First-principles data

bare W(110) surface, surface W atom (bonded to H and 10 W, and to C of the adsorbate; 0.1 Å above the adsorbate-free surface's top heavy atom; one of 4 alike) beside intact adsorbed RuCp2, adsorbed at a surface density of 0.88 × 10¹⁴ per cm²; r2SCAN ΔSCF on r2SCAN+rVV10 geometries (remark: its lab check passed, but had no case like this; partly dissociated, with a bond stretched by over 18%); W 4f7/2 core-level binding energy (CLBE, Fermi-level reference, aligned to one measured peak): 31.28 eV; ΔE<sub>B</sub>(W 4f7/2) relative to the substrate line: -0.11 eV; W 4f7/2 BE shift from the substrate line (initial-state part only): -0.01 eV; ΔBE_final(W 4f7/2) vs. substrate peak: -0.10 eV
W(001)/orthorhombic Hf<sub>0.5</sub>Zr<sub>0.5</sub>O<sub>2</sub>/W(001) stack with 6.0 extra O atoms per nm², W atom (bonded to 2 O at 2.13 to 2.17 Å, 1 Cl at 2.44 Å and 7 W at 2.62 to 3.27 Å; bonded to the added Cl; in the electrode's outer plane that the polarization points towards) at Cl on O's site (1.5 Å into the orthorhombic Hf0.5Zr0.5O2 from the electrode's outer plane that the polarization points towards) in a stack; PBEsol ΔSCF on r2SCAN geometries (remark: atoms' shifts narrowly missed their lab check; one small model of the interface; the stack has a lower, rebuilt form; includes a wider rearrangement of the stack); W 4f7/2 core-electron binding energy (CEBE) from the Fermi level, with one-line calibration to experiment: 31.44 eV; W 4f core-level shift relative to the mean binding energy inside the defect-free electrode: 0.39 eV; initial-state contribution to the W 4f core-level shift relative to the mean line position inside the electrode without the defect: 0.55 eV; screening contribution to the W 4f binding-energy shift, referenced to the average inside the electrode of the defect-free stack: -0.16 eV
W(110)/amorphous HfO<sub>2</sub>/W(110) with an excess of 6.2 O atoms nm⁻², W atom (bonded to 2 O at 2.14 to 2.23 Å and 6 W at 2.60 to 3.35 Å; in the electrode's outer plane) in a stack; r2SCAN ΔSCF (remark: atoms' shifts narrowly missed their lab check; one small model of the interface; the stack has a lower, rebuilt form); W 4f7/2 core-electron binding energy (CEBE) from the Fermi level, with one-line calibration to experiment: 31.41 eV; W 4f chemical shift from the mean binding energy in the electrode interior: 0.33 eV